First-principles data

## MoO3 (space group P4/nmm)
DFT (r2SCAN) results
remark: has imaginary modes; may be too low, without LO-TO splitting
highest phonon frequency: 1046 cm-1

## Al2AuCuO4 (space group P-6m2, #187), T/K = 600
DFT (r2SCAN) results
median free path (heat carriers): 14 nm
median speed (heat carriers): 4.1 km/s
median lifetime (heat carriers): 2.7 ps

## AgAl5Te8 (space group P-42m)
r2SCAN+rVV10 results
rms displacement along one axis at 0 K (Ag): 0.052 Å
rms displacement along one axis at 0 K (Al): 0.055 Å
rms displacement along one axis at 0 K (Te): 0.042 Å

## IrPdCaO6 (space group P-31c, #163)
DFT (r2SCAN) results
vibrational free energy (50 K): 70 meV/atom
vibrational free energy (100 K): 69 meV/atom
vibrational free energy (200 K): 60 meV/atom
vibrational free energy (298 K): 45 meV/atom
vibrational free energy (600 K): -38 meV/atom
vibrational free energy (1000 K): -202 meV/atom

## BiTeSe (space group C2/m), holes
HSE06 + spin-orbit coupling results
highest power factor over relaxation time (300 K): 15 ×10¹⁰ W/(m K² s)
highest power factor over relaxation time (600 K): 37 ×10¹⁰ W/(m K² s)
highest power factor over relaxation time (900 K): 58 ×10¹⁰ W/(m K² s)

## CaSr2As2 (space group Ibam, #72), electron transport
r2SCAN + spin-orbit coupling results
highest power factor over relaxation time (300 K): 9.4 ×10¹⁰ W/(m K² s)
highest power factor over relaxation time (600 K): 26 ×10¹⁰ W/(m K² s)
highest power factor over relaxation time (900 K): 38 ×10¹⁰ W/(m K² s)

## Al5Si (space group Cmmm, #65)
DFT (r2SCAN) results
plasma energy: 11.1 eV
root mean square Fermi speed: 1.39 ×10⁶ m/s
coupling weighted logarithmic mean phonon energy: 22 meV
coupling weighted root mean square phonon energy: 26 meV
lambda times mean square phonon energy: 440 meV²
phonon energy below which half of lambda lies: 22 meV

## Ba3BN3 (space group P4/mmm, #123), p-type conduction
r2SCAN + spin-orbit coupling results
remark: The undoped crystal's own electrons and holes change the coefficient by 10 μV/K or more up to 10¹⁸ per cm³ at 600 K and up to 10¹⁹ at 900 K, and the second set's often at heavier doping and lower temperature too. Those values hang on the gap, and on giving electrons and holes the same relaxation time. r2SCAN usually makes a gap too narrow. HSE06 gives these bands a gap of 1.31 eV
Seebeck coefficient at 300 K (doping 1e+18 per cm³): 561 μV/K
Seebeck coefficient at 300 K (doping 1e+19 per cm³): 366 μV/K
Seebeck coefficient at 300 K (doping 1e+20 per cm³): 193 μV/K
Seebeck coefficient at 300 K (doping 1e+21 per cm³): 88 μV/K

## Pb3O4 (space group Pbam, #55)
DFT (r2SCAN) results
highest polar longitudinal frequency: 518 cm-1

## Bi3Se4 (space group R-3m, #166), Se 3d core electrons, reference: 2H-NbSe2, in space group 194
DFT (r2SCAN) results
binding energy from the Fermi level: 54.15 eV
binding energy shift: 1.05 eV
initial state part of the shift: 1.25 eV
screening part of the shift: -0.20 eV

## Aurivillius-phase Nb2Bi2PbO9 (space group Cmc21, #36)
DFT (r2SCAN) results
elastic constant (C11): 110 GPa
elastic constant (C12): 54.1 GPa
elastic constant (C13): 31.1 GPa
elastic constant (C22): 178 GPa
elastic constant (C23): 12.0 GPa
elastic constant (C33): 126 GPa

## In3AsSe3 (space group Cm, #8), T/K = 300
r2SCAN+rVV10 results
frequency below which heat is carried (50%): 36 cm-1
frequency below which heat is carried (90%): 72 cm-1